Computed values

DFT (r2SCAN) predicts that the (010) surface of Tl2HfSe3 (P21/m) (4.0 Å film) has a CBM depth below vacuum of 3.44 eV.
sX-LDA gives the (1 0 0) face of silver copper sulfide (AgCuS) (Pnma) (d$_{slab}$ = 7.9 Å) a CBM depth below vacuum of 3.36 eV.
DFT-PBEsol gives a HgGe$_{2}$S$_{2}$(11$\bar{2}$0) slab (R$\bar{3}$m) (d$_{slab}$ = 5.4 Å) a CBM depth below vacuum of 4.16 eV.
hybrid DFT (HSE06) gives a pyrite-type ZnO$_{2}$(1 1 0) slab (d$_{slab}$ = 8.6 Å) a CBM depth below vacuum of 3.24 eV.
DFT (r2SCAN) predicts that the (11-20) surface of Sc2PBi (P63/mmc) (3.8 Å film) has a CBM depth below vacuum of 4.72 eV.
hybrid DFT (HSE06) predicts that the (1 0 0) face of cesium aluminum telluride (CsAlTe$_{2}$) (I4/mcm) (d$_{slab}$ = 13.5 Å) has a CBM depth below vacuum of 2.74 eV.
DFT (LDA) predicts that the (0 0 1) face of hafnium titanium oxide (Hf$_{2}$TiO$_{6}$) (P4$_{2}$/mnm) (d$_{slab}$ = 18.7 Å) has a CBM depth below vacuum of 2.46 eV.
DFT-PBEsol gives a CdCN$_{2}$(11$\bar{2}$0) slab (R$\bar{3}$m) (d$_{slab}$ = 12.3 Å) a CBM depth below vacuum of 2.77 eV.
SOGGA gives a thin film exposing the (110) face of RbK4F5 (~11 Å slab cut parallel to {321} of the cubic parent structure, with Na occupying the outermost K sites) a CBM depth below vacuum of 1.29 eV.
DFT (LDA) predicts that the (11$\bar{2}$0) face of indium gallium aluminum arsenide (InGaAlAs$_{3}$) (P3m1) (d$_{slab}$ = 10.3 Å) has a CBM depth below vacuum of 4.42 eV.
DFT (r2SCAN) predicts that the (0 0 1) face of chromium bromide (CrBr$_{2}$) (P4$_{2}$/mnm) (d$_{slab}$ = 7.5 Å) has a CBM depth below vacuum of 5.24 eV.
DFT (LDA) predicts that a Cd$_{3}$S$_{2}$Te(10$\bar{1}$0) slab (P6$_{3}$mc) (d$_{slab}$ = 3.7 Å) has a CBM depth below vacuum of 4.06 eV.